First-principles data

Zr$_{6}$MoBi$_{2}$ (P$\bar{6}$2m, no. 189) / DFT (r2SCAN) / electrons per atom (filled shells, Zr 4d): 3.1 / band centre from the Fermi level (filled shells, Zr 4d): -1.71 eV / electrons per atom (filled shells, Mo 4d): 5.4 / band centre from the Fermi level (filled shells, Mo 4d): -2.09 eV / electrons per atom (filled shells, Bi 6s): 1.6 / band centre from the Fermi level (filled shells, Bi 6s): -11.75 eV